First-principles data

Within rev-vdW-DF2, Rh(cyclo[C(CHCH3)CHCHCHCH])(CO)2 on Rh(111) (remark: a ligand is bound by another atom than usual; some starts fell apart, so it may be short-lived) is found to have a shortest bond from adsorbate Rh to surface Rh of 2.49 Å, a shortest bond from adsorbate C to surface Rh of 1.98 Å, a longest Rh-C bond length within the adsorbate of 2.07 Å, a longest C-C bond length within the adsorbate of 1.52 Å, a longest C-O bond length within the adsorbate of 1.23 Å and a Rh-O bond length within the adsorbate of 2.32 Å.